Calculated properties

Calculations on FeCoNi₂B₄ (space group Pm, no. 6) (-3% uniaxial strain along [100]) with LDA yield a density of states within about 0.2 eV of the Fermi energy of 0.400 states/eV per atom.

Calculations on CoPt₅Cu₄ (space group P4/mmm, no. 123) with HSE06 yield a density of states within about 0.2 eV of the Fermi energy of 0.372 states/eV per atom, a spin polarisation in the vicinity of the Fermi level of -7.55 % and a maximum site-projected spin moment of 2.490 μB.

Calculations on NiAs-type PtSn (space group P6₃/mmc, no. 194) (+1.2% shear strain between [11-20] and [1-100]) with r2SCAN yield a density of states within about 0.2 eV of the Fermi energy of 0.351 states/eV per atom, an average Fermi velocity of 10.14 10⁵ m/s, a strain energy of 0.199 meV/atom and a shear stress of 0.278 GPa.

Calculations on NbTi₂O₆ (space group P3̄1m, no. 162) with r2SCAN yield a density of states within about 0.2 eV of the Fermi energy of 0.505 states/eV per atom, a spin polarisation in the vicinity of the Fermi level of 79.03 % and a maximum site-projected spin moment of 0.325 μB.

With LDA, we obtain for V2Si (space group I4/mmm) a density of states within about 0.2 eV of the Fermi energy of 0.611 states/eV per atom and an average Fermi velocity of 3.243 10⁵ m/s.

With optB88-vdW, we obtain for Ir3Ag2Cu2 (space group I4mm) a density of states within about 0.2 eV of the Fermi energy of 0.767 states/eV per atom.

With AM05, we obtain for Mo₂InC (space group P6₃/mmc, no. 194) a density of states within about 0.2 eV of the Fermi energy of 0.629 states/eV per atom.

With OFR2, we obtain for Zr₄TaC₄ (space group I4/m, no. 87) a density of states within about 0.2 eV of the Fermi energy of 0.482 states/eV per atom.

Calculations on Ga₄N₂PAs (space group Cm, no. 8) (+3.38% shear strain between [010] and [100]) with MS-B86bl yield a density of states within about 0.2 eV of the Fermi energy of 0.093 states/eV per atom.

Calculations on Hf₅TaAg₂ (space group P4̄m2, no. 115) with PBEsol yield a density of states within about 0.2 eV of the Fermi energy of 0.921 states/eV per atom.

With vdW-DF-C09, we obtain for Rh₄Co₂In₂BC (space group I4/mmm, no. 139) a density of states within about 0.2 eV of the Fermi energy of 0.618 states/eV per atom, a spin polarisation in the vicinity of the Fermi level of -43.33 % and a maximum site-projected spin moment of 0.431 μB.

With HSE06, we obtain for InAl₃N₃Sb (space group Cm, no. 8) a density of states within about 0.2 eV of the Fermi energy of 0.113 states/eV per atom.